Calculated properties

At the DFT-HSE06 level, NiOsAl₄B₄ (space group P4/m) shows a calculated E_g of 0.00 eV.

According to DFT (LDA), Te₂Se (space group P6₃mc) (remark: doubtful) has a directionally averaged hole effective mass (harmonic mean) of 0.296 mₑ.

At the DFT-r2SCAN level, BaSrIrGa (space group R3m) shows a mean atomic volume of 35.1 Å³ per atom.

At the DFT-r2SCAN level, a (100) film of YbCuSb2 (about 13 Å thick) shows an electron work function of 4.08 eV.

At the r2SCAN+SOC level, a neutral Ag vacancy in BaSrPdAg (space group F-43m) (32-atom cell, from the pure elements) shows an energy of formation of 0.35 eV.

At the DFT-r2SCAN level, substitutional Cd on the In site (Cd(In)) (next to 4 As) in In₃Ga₄P₃As₄ (space group R3m) (site fraction 1/9) shows a unit-cell parameter a of 4.057 angstrom, a cell length c of 70.61 angstrom, a mean distance between the dopant and its 4 nearest neighbours of 2.575 angstrom and a lattice volume change on a per-atom basis of -0.288 %.

According to HSEsol, barite-type BaCrO₄(1 0 0) surface (d_slab = 13.5 Å) has a VBM depth below vacuum of 6.71 eV.

According to rVV10, Pt substituting for Nb in 2H-NbSe2 (space group P63/mmc) (1 in 8) has a substitutional energy of 1.73 eV.